Calculated properties

HNiTe2 (Pmn21) was studied in BEEF-vdW, where its power reflection coefficient at 589 nm equals 48.04 %, its n at 589 nm equals 1.965, its n at 193 nm equals 1.682 and its k (193 nm) equals 1.606.
C8H18N2Te4 (C2/m) was studied in optB88-vdW (remark: doubtful: it includes the strain energy of another functional's geometry), where its heat of formation equals 0.0 eV per atom.
Within HSE, the calcium titanium fluoride CaTiF5 (Immm) (remark: not the ground state) is found to have a net spin moment of 0.0 μB/atom.
Within vdW-DF3-opt1, Ta5C3P2 (R-3m) (remark: doubtful: it includes the strain energy of another functional's geometry) is found to have a heat of formation of -0.8 eV per atom.
Within rev-vdW-DF2, TiSnPtTe6 (R3) is found to have an atomic volume of 28 Å3/atom.
C12H18Cd2Cl4N6Te2 (P-1) was studied in r2SCAN+D3(BJ), where its bulk modulus B0 equals 12 GPa.
Within PBEsol+D3(BJ), CaNa2Se2 (P-3m1) is found to have a theoretical band-gap energy of 2.3 eV.
Within SevenNet-0 (machine-learned potential), the Pd-Cu-Ag-In compound Pd3Cu2AgIn2 (R3m) is found to have an elastic stiffness coefficient c11 of 159.0 GPa, an elastic stiffness coefficient c12 of 113.9 GPa, an elastic stiffness coefficient c13 of 95.00 GPa, an elastic stiffness coefficient c33 of 174.0 GPa and an elastic stiffness coefficient c44 of 6.02 GPa.
the strontium palladium silicide SrPd2Si2 (P4/nmm) (+3.38% shear deformation between [001] and [110]) was studied in AM05, where its DOS near EF (about ±0.2 eV) equals 0.455 states/eV per atom.
Within rSCAN, the magnesium sulfide MgS2 (Pa-3) is found to have an atomic volume of 19 Å3/atom.
Within GFN1-xTB (tight binding), Ga4Al4P5As3 (Pmm2) is found to have a bulk modulus B0 of 58 GPa.
Within GGA-PBEsol, wolframite-type nickel molybdate ((001)-plane biaxial strain: -3%, cell clamped out of plane) is found to have a net spin moment of 0.3 μB/atom.
Ti2Fe2Ir2SnAl (P-4m2) (-1% uniaxial strain along [110]) was studied in PBEsol+DMFT, where its largest persistent d-electron local moment in the paramagnet equals 0.710 μB, its max. instantaneous d moment equals 1.794 μB and its QP mass enhancement equals 2.050.
Within PET-MAD-S 1.6 (machine-learned potential), In4NPAs2 (P-4m2) is found to have a bulk modulus B0 of 72 GPa.
Within GGA-PBEsol, the hafnium zirconium tin selenide HfZrSnSe6 (P3m1) is found to have a lattice parameter along the a axis of 4.687 Å, a length of lattice vector c of 11.51 Å, a D_calc of 6.539 g/cm3 and a mean nearest-neighbour distance of 2.729 Å.
Within GGA-PBEsol, KNbO3 (P4mm) (+1% biaxial strain in the (110) plane) is found to have a theoretical minimum vertical band gap of 2.349 eV.
Within GLLB-SC, Cd2MgZn3S6 (Pm) is found to have a me* of 0.21 m0.
Within r²SCAN, rocksalt indium(III) phosphide is found to have a lattice parameter along the a axis of 5.495 Å, a D_calc of 5.835 g/cm3 and a mean nearest-neighbour distance of 2.748 Å. When InP (F-43m) is measured, the density is 4.787 g/cm³ (300 K).
Within TASK, CN (Pnnm) (at a pressure of 8 GPa) is found to have a reciprocal of the direction-averaged inverse hole effective mass of 0.547 m0.
K2Cd2STeSe (Cm) (biaxially strained by +1.5% in the (001) plane) was studied in PBE0, where its theoretical band-gap energy equals 2.8 eV.
the Ta-Nb-Co compound TaNbCo4 (P-3m1) was studied in r²SCAN, where its D_calc equals 10.88 g/cm3, its mean nearest-neighbour distance equals 2.504 Å, its lattice parameter along the a axis equals 4.785 Å, its length of lattice vector c equals 7.846 Å and its mean bond length between the Nb site and its 16 nearest neighbours equals 2.842 Å.
the Nb-Co-In compound Nb2Co2In (P4/mbm) (+3% uniaxial deformation along [100], cell otherwise fixed) was studied in GAM, where its DOS near EF (about ±0.2 eV) equals 0.839 states/eV per atom, its energy difference ΔE with respect to the unstrained lattice equals 9.923 meV/atom and its uniaxial stress (+ tensile, − compressive) equals 7.250 GPa.
Within PET-MAD-S 1.6 (machine-learned potential), the Ca-Zn-Cd compound Ca4ZnCd (P4/nmm) is found to have a lowest zone-centre optic mode frequency (negative when imaginary) of 30.75 1/cm.
the Rh-Cu-Al compound Rh3CuAl4 (Pmmm) was studied in PBEsol+DMFT, where its theoretical band-gap energy equals 0.0 eV.